Within r2SCAN meta-GGA, NaGeB3 (Cm, no. 8) is found to have an electronic permittivity by r2SCAN of 7.64. Within r2SCAN meta-GGA, Ca3As2 (calcium arsenide) (P-3m1, no. 164) is found to have an electronic permittivity by r2SCAN of 6.99. Within r2SCAN meta-GGA, (C2H3N)2(Br2) (C2/m, no. 12) is found to have an electronic permittivity by r2SCAN of 2.66. Within r2SCAN meta-GGA, pyrite-type MgSe2 (Pa-3) is found to have an electronic permittivity by r2SCAN of 6.44. Within r2SCAN meta-GGA, Rb2LuIO6 (Fm-3m, no. 225) is found to have an electronic permittivity by r2SCAN of 3.70. In2Se2S (R-3m) was studied in r2SCAN meta-GGA, where its electronic permittivity by r2SCAN equals 8.87. Within r2SCAN meta-GGA, BaMg2Br6 (barium magnesium bromide) (P-31m, no. 162) is found to have an electronic permittivity by r2SCAN of 3.09. CsRb2BiF6 (R3) was studied in r2SCAN meta-GGA, where its electronic permittivity by r2SCAN equals 2.20.